| formula | system | theory | remark | initial-state contribution to the In 1s binding energy shift from the average over In atoms in the defect-free film [eV] | defect-induced initial-state shift in the In 1s binding energy of the same atom [eV] |
|---|---|---|---|---|---|
| low-density amorphous InGaZnO4 (5.24 g/cm³) | In atom (bonded to 5 O and 1 H; to 6 O without the defect; 2.29 Å from the defect) at an O vacancy holding two H (charge +2; as one H on metal and a hydroxyl; the missing O was bonded to 2 In and 1 Ga; nearest metals Ga at 1.8 Å, In at 2.3 Å, In at 2.4 Å, Ga at 3.2 Å and In at 3.4 Å) | DFT-r2SCAN | not checked against measurements; a learned potential made the glass; without the cell's charged background, about 0.2 eV higher per unit of positive charge; with the core hole its sign may differ | 0.50 | 0.73 |